At the rev-vdW-DF2//r2SCAN+rVV10 level, the reaction WCl5 → WCl4* + Cl* on bare Co(0001) slab (0.84 nm² supercell) (remark: r2SCAN+rVV10 missed its lab check on barriers) shows an apparent barrier (transition state vs. separated reactants) of -3.64 eV.